cubic intermetallic HfCoNiGa (110) surface (space group F-43m, cubic), 8.5 Å thick by DFT-HSE06 (remark: doubtful: the k-mesh, or the interpolation on it, may be too coarse) → work function 4.22 eV
orthorhombic Al2PAs (100) surface (space group Pmn2_1, orthorhombic), 7.9 Å thick by MS1 → electron affinity χ 3.71 eV
orthorhombic W2Mo2Ru10AgIr (space group Imm2, orthorhombic) by HISS → volume per atom 13.8 A^3/atom
CaInF6 (space group Fm-3m), (001) surface, 12.9 Å film by DFT-PBEsol → surface formation energy 0.26 J/m²
tetragonal intermetallic TiIr2Al (space group I4/mmm, tetragonal) by r2SCAN+SOC → N(E) within ~0.4 eV of EF 0.261 states/eV per atom
tetragonal intermetallic MnCo3Al4 (space group P4/mmm, tetragonal) by HSEsol → net magnetization 0.43 Bohr magnetons per atom
hexagonal tantalum diboride by WC → N(E) within ~0.2 eV of EF 0.336 states/eV per atom, ⟨vF⟩ 8.729 10⁵ m/s
monoclinic Zr5SeS3 (space group Cm, monoclinic) by DFT-r2SCAN → N(E) within ~0.4 eV of EF 0.609 states/eV per atom, energy of mixing ΔE_mix (reference states: Zr5Se4 and Zr5S4, both in space group I4/m) 0.766 meV atom⁻¹
orthorhombic cesium silver selenide (CsAgSe4) (space group P2_12_12_1, orthorhombic), neutral vacancy on the selenium sublattice (next to 2 Ag and 1 Se), 24-atom supercell, elemental reference states by DFT (LDA) (remark: doubtful: it includes the strain energy of another functional's geometry) → ΔEf 0.97 eV
RbSnCl2I (space group P-1), neutral Rb interstitial, 30-atom cell by sX-LDA (remark: doubtful: a hybrid seldom loses a moment, so this one has probably kept a false state from its start) → theoretical width of the largest electronic gap close to EF 2.060 eV, theoretical E_gap (HOMO-LUMO) 0.000 eV, net spin magnetic moment per cell 0.000 Bohr magnetons, maximum local spin moment 0.000 Bohr magnetons
tetragonal intermetallic Sc2CuGa2 (100) surface (space group P4/mbm, tetragonal), 12.9 Å thick by DFT (LDA) → N(E) within ~0.2 eV of EF 0.827 states/eV per atom
Nb3Ir (space group Pm-3n), Lu substituting for Nb, 8.33% Lu by DFT-r2SCAN → unit cell dimension a 5.178 Å, average nearest-neighbor distance at the 14-coordinate dopant site 3.033 Å, relative change in volume per atom 1.690 %